DFT results

Formula & Space group & Theory & CIELAB lightness L* & CIELAB red-green coordinate a* & CIELAB b* & CIELAB chroma C* \\
\hline
Ba$_{2}$Au$_{3}$Ge & Pmm2 & DFT (r2SCAN) & 73 & 10 & 1 & 10 \\